First-principles data

## initially bare GaAs(110), after adsorbing 5.9 F per nm², 1.35 nm² cell
r2SCAN+rVV10 results
remark: a rebuilt layer, which a real surface needn't reach
mean Bader charge (added F bonded to 2 Ga): -0.78 e
mean F-Ga bond length (added F bonded to 2 Ga): 1.956 Å

## RhAl (rhodium aluminide) (Pm3̄m), vacancy-mediated migration of Ge, on Rh's site, paired with a vacancy of Rh, rich limits set by the pure elements or spontaneous vacancies, ignoring other compounds
DFT-r2SCAN results
remark: this method missed its lab check; an upper bound; diffusion in real samples may be far faster
activation energy of diffusion with equilibrium vacancies (Rh-rich): 5.08 eV
activation energy of diffusion with equilibrium vacancies (Al-rich): 3.30 eV

## ordered In₀.₅Ga₀.₅As, In knock-on, CuAu-ordered zinc blende structure, bonded to 4 As, 144-atom cell at 0 K, kicked about 3° off [100], 56° from pointing at a bonded neighbour, on a line that passes 1.9 Å from the As atom 4.5 Å ahead, one trajectory after a recoil of 18.8 eV
DFT-r2SCAN results
remark: not checked against measurements
potential energy over the perfect crystal's (at the trajectory's highest frame): 14.28 eV

## gas-phase reaction Re(CF3)(CO)5 → Re(CF3)(CO)4 + CO
a collision-limit estimate on r2SCAN-D4//PBE0-D3(BJ) results
remark: not checked against measurements
log10 of an upper bound on the high-pressure rate constant in s⁻¹ (200 °C): -1.3
log10 of an upper bound on the high-pressure rate constant in s⁻¹ (300 °C): 2.1
log10 of an upper bound on the high-pressure rate constant in s⁻¹ (400 °C): 4.5

## gaseous i-C3F7OCH3, name: heptafluoroisopropyl methyl ether
binary-encounter-Bethe (BEB) theory on G0W0 levels//ωB97X-D3(BJ) results
remark: not checked against measurements
total electron-impact ionization cross section at 200 eV: 15.1 Å²
total electron-impact ionization cross section at 500 eV: 9.97 Å²
total electron-impact ionization cross section at 1000 eV: 6.35 Å²

## a-Ta₂O₅ with 4.7 OH/nm², reaction O-H* + O-Hf(NEtMe)3* → (O)2Hf(NEtMe)2* + HNEtMe (later ligand exchange; following O-H* + Hf(NEtMe)4 → O-Hf(NEtMe)3* + HNEtMe; the grafted Hf is bonded to one O and one OH of the surface), 1.27 nm² cell
rev-vdW-DF2//r2SCAN+rVV10 results
remark: not checked against measurements; may be largely strain; one patch of a glass that a learned potential made
reaction energy (to the separated products): -0.28 eV
reaction energy (to the adsorbed products, before desorption): -1.11 eV
desorption energy of the gaseous product: 0.83 eV

## ZrN (zirconium nitride) (Fm3̄m), vacancy-mediated migration of Ir, on Zr's site, paired with a vacancy of Zr
optB86b-vdW on r2SCAN geometries results
remark: the same calculation in r2SCAN missed its lab check
activation energy of diffusion at a fixed vacancy concentration: 2.50 eV

## polar orthorhombic (Pca21) Hf0.25Zr0.75O2 with Ga on 6.25% of the cation sites and compensating vacancies on 1.56% of the O sites, stress-free, one quasi-random Zr23Hf7Ga2O63 cell
DFT (LDA) results
remark: not checked against measurements
mean optical permittivity: 5.35

## zinc-blende Si₀.₅Ge₀.₅, Sn_Ge-V_Si complex, an ordered alloy, charge +1, spin 1/2, about Cs symmetry, nucleus: Sn with 3 Si at 2.68 to 2.71 Å, part of the defect, 3.21 Å from the atom with the most spin
PBEsol on HSE06 geometries results
remark: sensitive to the k-mesh
net spin on the atom (in its Voronoi cell): 0.011 electrons

## the aqueous cleavage of the Sc-O bond of ScCl2(H2O)-OSc(OH)2(H2O) (a cluster model of Sc2O3) by HF2⁻, 3 further explicit waters, etchant at 1 mol/L, a path on which the metal first binds the new group
r2SCAN-D4/SMD//B3LYP-D4 results
remark: this method missed its lab check; the change with temperature is unreliable; the metal has fewer neighbors than in many solids, so may react far more easily than its film; the metal may hold too few waters; ωB97M-V's barriers on metals are below measured ones; forms with a further bridge, which can be much lower, were left out
log10 of the Eyring rate per bond in s⁻¹ (80 °C, 1 mol/L of etchant): 5.7

## Zn₂SnO₄ (P₄₁₂₂) doped with 1.5×10^21 cm^-3 Cl on O sites (3.12% substitution), periodic array of neutral dopants, site beside 3 Zn and 1 Sn, at the undoped r2SCAN lattice, site symmetry 1, no spin-orbit coupling
TASK on r2SCAN geometries results
remark: not checked against measurements
Fermi level above the conduction band edge (undoped host with as many electrons in jellium): 1.301 eV

## ScF₃(100) surface at a six-coordinate site, reaction Sc* + PMe3(g) → Sc(PMe3)* at a top Sc atom (originally bonded to 6 F), 1.62 nm² cell
HSE06-D3(BJ)//r2SCAN+rVV10 results
remark: not checked against measurements; a state may be metastable
reaction energy of the ligand's uptake: -1.32 eV

## Al(C₂H₅)₂Cl(ads) on RuAl(110) with Al/Ru termination
optB88-vdW//rev-vdW-DF2 results
remark: the same calculation in rev-vdW-DF2 missed its lab check on binding energies; some starts fell apart, so it may be short-lived
harmonic free energy of adsorption at 10 Pa (200 °C): -0.85 eV
harmonic free energy of adsorption at 10 Pa (300 °C): -0.55 eV
harmonic free energy of adsorption at 10 Pa (400 °C): -0.25 eV

## In-Ga-O in the amorphous phase (In:Ga at. ratio 1:5), Ga atom (bonded to 5 O; 3.20 Å from the defect) at interstitial H (charge -1; as H on metal; nearest metals Ga at 1.6 Å, Ga at 1.7 Å, Ga at 2.7 Å, Ga at 3.1 Å and Ga at 3.1 Å)
HSE06 on r2SCAN geometries results
remark: such values missed their lab check; a learned potential made the glass; usually not the lowest form at this charge
quadrupole coupling C_Q of ⁷¹Ga: 15.7 MHz

## 4H-SiC (P63mc), C on Si's site next to Cl on C's site, 4H polytype, charge +2, spin 1/2, on the hexagonal site of Si and the quasi-cubic site of C, about Cs symmetry, nucleus: Si with 4 C at 1.90 to 1.98 Å, 3.2 Å from the atom with the most spin
DD-PBE0 on HSE06 geometries results
remark: the isotropic part lacks core polarization
isotropic ²⁹Si hyperfine coupling a: -119 MHz
axial ²⁹Si hyperfine coupling b (A∥ = a + 2b): -5.96 MHz

## amorphous mixed oxide of indium, gallium and zinc in the atomic proportions 2:1:3, Zn atom (neighbours O at 1.88, 2.00 and 2.08 Å; H at 1.62 Å; nearest metal In at 2.82 Å; 1.62 Å from the defect) at interstitial H (charge -1; as H on metal; nearest metals Zn at 1.6 Å, In at 1.9 Å, Zn at 2.4 Å, Zn at 2.5 Å and Ga at 2.9 Å)
LAK ΔSCF on r2SCAN geometries results
remark: not checked against measurements; a learned potential made the glass; usually not the lowest form at this charge; without the cell's charged background, about 0.2 eV higher per unit of positive charge
core-level Zn 2p binding-energy shift (relative to its element's mean in the defect-free film): 0.33 eV